First-principles data

| crystal | symmetry | case | method | remark | result |
|---|---|---|---|---|---|
| a free-standing (001) film of 4 cation layers cut from polar orthorhombic (Pca21) ZrO2 | - | polar axis c, 1×2 cell, with 1 × (O²⁻ added on the positive face and O²⁻ taken off on the negative face) per 53 Å² cell | HSE06 on r2SCAN+rVV10 geometries | not checked against measurements | ΔE$_{bulk}$ of the parent phase relative to the m-phase (P21/c) 62.7 meV per cation |
| amorphous InGaZnO4 (cooled at 3 K/ps) | - | Zn atom (bonded to 5 O; 3.99 Å from the defect) at an O vacancy (charge 0; the missing O was bonded to 1 In, 1 Ga and 1 Zn; nearest metals Ga at 1.5 Å, Zn at 1.8 Å, In at 1.8 Å, In at 3.4 Å and Zn at 3.4 Å) | r2SCAN meta-GGA | not checked against measurements; a learned potential made the glass; with the core hole its sign may differ | Zn 1s binding energy shift in the initial-state approximation, relative to the Zn mean in the pristine film -0.48 eV; defect-induced initial-state shift in the Zn 1s binding energy of the same atom 0.14 eV |
| Nb | Im$\bar{3}$m | self-supporting film (orientation (111), thickness 2.97 nm), 31 ML, T = 300 K, I ∥ [10$\bar{1}$], atomic-sphere projection | r2SCAN meta-GGA | a slightly lower magnetic state may exist | relative surface-state contribution to the ballistic conductance (states with over 75% weight within 5 Å of the surface) 0.0 % |
| Cl-substituted Mo(110) (one host atom replaced in the top layer) | - | chlorine relaxes away from the ideal site | rev-vdW-DF2 | - | height of Cl relative to the top atomic plane of the clean surface 1.49 Å; Δr(Cl) relative to the lattice site 1.96 Å; nearest-neighbor Cl–Mo distance 2.45 Å; net charge on chlorine (Bader partitioning) -0.62 e; maximum displacement of the host atoms 0.11 Å |
| amorphous In-Ga-Zn-O (In:Ga:Zn = 5:1:6) | - | In atom (bonded to 5 O at 2.12 to 2.18 Å), melt-quench model no. 3, without defects | r2SCAN meta-GGA | such values missed their lab check, which had only other elements; a learned potential made the glass | C_Q (e²qQ/h) of ¹¹⁵In -163 MHz; EFG tensor asymmetry 0.69 |
| bixbyite Y$_2$O$_3$ | - | Ru in an interstitial position (Ru$_{\mathrm{i}}$) | r2SCAN with HSE06 band edges | a lower state may be missing; a charge may not be stable; the carriers may be the host's own; a further charge may be stable | maximum stable charge state 5 e |
| monoclinic HfO$_2$ | P2$_1$/c | Ti in an interstitial position (Ti$_{\mathrm{i}}$), most favourable atomic arrangement for each defect charge | HSE06 hybrid DFT | the spin is unsure; the supercell may bias an open shell's anisotropy; not checked against measurements | thermodynamic transition level ε(+3/+2) relative to the valence band maximum at a hydrostatic volumetric strain of -1.5% 3.182 eV; thermodynamic transition level ε(+3/+2) relative to the valence band maximum at a hydrostatic volumetric strain of +1.5% 3.259 eV; ε(+3/+2) − E$_{VBM}$ at -2% biaxial (001) strain 3.250 eV; ε(+3/+2) − E$_{VBM}$ at +2% biaxial (001) strain 3.242 eV; defect level E(+3/+2) − E$_v$, uniaxially stressed along [100] to -1% strain 3.209 eV; defect level E(+3/+2) − E$_v$, uniaxially stressed along [100] to +1% strain 3.219 eV |
| RhAl | Pm-3m | free-standing 0.8 nm diameter [110] nanowire, 16 atoms per repeat, as Al8Rh8, 300 K, current along the wire | r2SCAN meta-GGA | not checked against measurements; very sensitive to the Fermi level | ballistic electrical conductance for a chemical potential shift of -0.2 eV 5.61 G₀; ballistic electrical conductance for a chemical potential shift of -0.1 eV 3.66 G₀; ballistic electrical conductance for a chemical potential shift of +0.1 eV 5.91 G₀; ballistic electrical conductance for a chemical potential shift of +0.2 eV 6.96 G₀ |
| quartz (SiO$_2$) | P3$_2$21 | Al dopant on a Si site (AlSi), charge 0, spin 1/2, about C1 symmetry, nucleus: Si with 4 O at 1.59 to 1.67 Å, 1.67 Å from the atom with the most spin | PBEsol on HSE06 geometries | HSE06, which gave the structure, may spread the hole too far; the isotropic part lacks core polarization | ²⁹Si isotropic hyperfine coupling constant 20.2 MHz; axial spin-dipolar term b of the ²⁹Si A-tensor (A∥ = a$_{iso}$ + 2b) -0.53 MHz |
| layered hexagonal Ga$_{0.75}$Sc$_{0.25}$N alloyed with Lu (4.17% of the cation sublattice), flat layers imposed | - | fully relaxed, single Ga$_{34}$Sc$_{12}$Lu$_2$N$_{48}$ SQS | r2SCAN+rVV10 | - | average effective coordination number of N 4.1; average first-shell bond length of N 2.028 Å |
| single gas-phase pair of neutral Al and Mn atoms | - | lowest electronic state found, positive when Mn carries the partial positive charge | scalar-relativistic r2SCAN | - | dipole moment at a separation of 0.15 Å -1.09 D; dipole moment at a separation of 0.2 Å -0.78 D; dipole moment at a separation of 0.25 Å -0.99 D; dipole moment at a separation of 0.3 Å 5.49 D; dipole moment at a separation of 0.35 Å 5.56 D; dipole moment at a separation of 0.4 Å 4.98 D |
| fcc Rh | - | diffusion of Rh-site Re via Rh vacancies, path: the lowest for long-range travel | DFT (PBEsol) | a rival form or path lies close; a doubtful electronic state; this method missed its lab check | migration barrier at a hydrostatic volumetric strain of -1.5% 2.802 eV; migration barrier at a hydrostatic volumetric strain of +1.5% 2.663 eV; diffusion barrier with -2% equibiaxial strain applied in the (111) plane (most favourable orientation) 2.785 eV; diffusion barrier with +2% equibiaxial strain applied in the (111) plane (most favourable orientation) 2.535 eV; minimum hopping barrier among orientations at ε = -1% under uniaxial stress σ ∥ [100] 2.689 eV; minimum hopping barrier among orientations at ε = +1% under uniaxial stress σ ∥ [100] 2.608 eV |
| dissociation of Al(CH$_3$CH(CH$_2$)CH$_3$)3Br* into Al(CH$_3$CH(CH$_2$)CH$_3$)3* and Br* on Al/Sc-terminated Al$_3$Sc(111) | - | - | harmonic transition-state theory on RPBE//rev-vdW-DF2 | only an estimate, as no saddle converged | log10(k$_1$/s⁻¹), forward step, T = 200 °C 12.3; log10(k$_1$/s⁻¹), forward step, T = 300 °C 12.4; log10(k$_1$/s⁻¹), forward step, T = 400 °C 12.5; common logarithm of the rate constant of the back reaction in s⁻¹ per site, at 300 °C and unit coverages 9.0 |
| SiN adsorbed on the Ir (111) facet | - | - | rev-vdW-DF2 | - | Bader charge on the adsorbate (net) -0.12 e; adsorption-induced work function change at a coverage of one adsorbate per 1.03 nm² -0.21 eV; highest harmonic vibrational frequency of the adsorbate 618 cm-1 |
| Au/Au(111), single adatom at an A-type step | - | - | transition-state theory on RPBE with r2SCAN+rVV10's prefactor | the same calculation in r2SCAN+rVV10 missed its lab check on barriers | per-path rate constant for interlayer hopping down the step at 25 °C 4e+08 s⁻¹; per-path rate constant for interlayer hopping down the step at 100 °C 2e+09 s⁻¹; per-path rate constant for interlayer hopping down the step at 250 °C 1.3e+10 s⁻¹; per-path rate constant for interlayer hopping down the step at 400 °C 3.5e+10 s⁻¹ |
| Zr$_2$Si | I4/mcm | - | RPBE//rev-vdW-DF2 | not checked against measurements | Gibbs free energy of formation at 200 °C (harmonic approximation) -0.750 eV per atom; Gibbs free energy of formation at 300 °C (harmonic approximation) -0.745 eV per atom; Gibbs free energy of formation at 400 °C (harmonic approximation) -0.739 eV per atom |